{"compound": "bare Si(100), with buckled dimers (p(2×2))", "system": "one impact of a neutral 50 eV Ar atom, incident at 30° from the normal, on a line that passes 0.69 Å from Si at the top and 1.27 Å from Si 1.4 Å below the top, slab at 0 K, depths below the host's highest atom, negative above it", "method": "r2SCAN molecular dynamics", "remark": "one trajectory, not a mean", "distance from the projectile to its nearest atom (at 0.8 fs) [Å]": 3.75, "distance from the projectile to its nearest atom (at 5 fs) [Å]": 3.11, "distance from the projectile to its nearest atom (at 9.2 fs) [Å]": 2.49, "distance from the projectile to its nearest atom (at 13.5 fs) [Å]": 1.90, "distance from the projectile to its nearest atom (at 18.1 fs) [Å]": 1.44, "distance from the projectile to its nearest atom (at 19.1 fs) [Å]": 1.41}
{"compound": "cubic tantalum carbide", "space_group": "#225", "system": "bromine diffusing interstitially, at the energy minimum Br displaces one C atom and sits on its lattice site", "method": "r2SCAN+rVV10 + harmonic transition-state theory on rescaled r2SCAN geometries and vibrations", "remark": "not checked against measurements; the small cell strains the interstitial, raising its energy; the small cell strains the saddle, raising its energy; a lower path may have been missed; most of the impurity would be trapped at vacancies, so a measured diffusivity would be lower", "log10 of the diffusivity in m²/s (100 °C)": -69.8, "log10 of the diffusivity in m²/s (400 °C)": -42.0, "log10 of the diffusivity in m²/s (800 °C)": -29.2, "activation energy of diffusion (Arrhenius slope at 400 °C) [eV]": 4.62, "log10 of the diffusion prefactor D0 in m²/s (400 °C)": -7.5}
{"compound": "amorphous gallium-zinc oxide (1:2 Ga:Zn)", "system": "O atom (bonded to 1 Ga and 3 Zn; 3.08 Å from the defect) at interstitial H (charge +1; as a hydroxyl; nearest metals Zn at 2.5 Å, Zn at 2.5 Å, Zn at 2.5 Å, Zn at 2.8 Å and Zn at 2.8 Å)", "method": "LAK on r2SCAN geometries", "remark": "such values missed their lab check; a learned potential made the glass", "quadrupole coupling C_Q of ¹⁷O [MHz]": -2.33}
{"compound": "aqueous [CoI2(H2O)4]", "system": "octahedral, quartet", "method": "ωB97M-V/SMD//B3LYP-D4 with no outer waters", "intrinsic atomic orbital charge on Co [e]": 1.31, "mean intrinsic atomic orbital charge per I ligand [e]": -0.81, "mean intrinsic atomic orbital charge per water ligand [e]": 0.07, "intrinsic atomic orbital charge on the most positive H [e]": 0.432, "spin population on Co": 2.77}
{"compound": "initially bare Si0.5Ge0.5(100), with buckled dimers (p(2×2)), after adsorbing 9.8 O per nm²", "system": "reaction O(g) → O(surface), 1.23 nm² cell", "method": "RPBE//r2SCAN+rVV10", "remark": "r2SCAN+rVV10 missed its lab check on metals; a rebuilt layer, which a real surface needn't reach; one random arrangement of the alloy", "mean reaction energy (from zero up to this coverage) [eV]": -6.45}
{"compound": "monoclinic ZrO2", "space_group": "P21/c", "system": "interstitial C, net spin 0 μB at charge +2 and 1 μB at charge +1", "method": "HSE06", "remark": "one charge is never the lowest (negative U); such barriers missed their lab check, and real ones can be far lower", "Marcus capture barrier (electron capture at charge +2) [eV]": 0.00}
{"compound": "Si2H6* → SiH3SiH2* + H* on the Si-terminated Mo3Si(110) surface with 3.0 CO/nm² preadsorbed", "system": "lateral cell area: 1.35 nm²", "method": "RPBE//rev-vdW-DF2", "remark": "not checked against measurements; an adsorbate has partly split", "reaction energy (each species adsorbed separately) [eV]": -0.34}
{"compound": "C", "space_group": "Fd-3m", "system": "Be on C's site next to a vacancy of C, charge +1, spin 1/2, about Cs symmetry, nucleus: C with 3 C at 1.50 to 1.51 Å and 1 Be at 2.03 Å, with the most spin", "method": "r2SCAN on HSE06 geometries", "remark": "may not be the lowest state of this charge; in a test radical the isotropic part was over 25% off the all-electron value", "isotropic ¹³C hyperfine coupling a [MHz]": 92.8, "axial ¹³C hyperfine coupling b (A∥ = a + 2b) [MHz]": 30.3}